Simulation summary

Within r2SCAN meta-GGA, ZrCoSn in P-62m, #189 is found to have a compression modulus of 141 GPa. Within GGA-PBEsol, GaSnO3 in P-31m, #162 is found to have a volume of 14.7 Å³/atom. β-MnNi was studied in r2SCAN+DMFT at 600 K with a fixed double counting, where its percentage of magnetic-ion-derived states at the poorer edge of the DMFT gap Eg, reported as 0 if Eg is zero or set by a wide band equals 0.00 %. Gd3As2Te in C2/m, #12 was studied in r2SCAN meta-GGA, where its volume equals 27.0 Å³/atom. Within r2SCAN+rVV10, Cu(IO3)2 in P21/m, #11 (remark: the magnetic order is undecided) is found to have a maximum local magnetic moment of 0.69 μ_B, a saturation magnetisation μ_0M_s of 0.09 T and an E(lowest non-FM order) − E(FM) of 0.0 meV per magnetic atom. Ca9Cu2Zn4O14 in C2/m was studied in HSE06 hybrid DFT, where its formation enthalpy equals -2.29 eV/atom. CoV2F9 in P-3m1 was studied in r2SCAN meta-GGA, where its maximum local magnetic moment equals 2.69 μ_B, its saturation magnetisation μ_0M_s equals 0.00 T, its abs(P(EF)) equals 100 % and its E(lowest non-FM order) − E(FM) equals -16 meV per magnetic atom. Within r2SCAN meta-GGA, Sr2MgH6 in P-3m1, #164 is found to have a volume of 12.1 Å³/atom.